Zn3Rh2Ca4 (space group C2/m, monoclinic) by r²SCAN -> ΔEf -0.4 eV/atom
ZrSr5BaO8 (space group Immm, orthorhombic) by SevenNet-l3i5 (machine-learned potential) -> ΔEf -2.8 eV/atom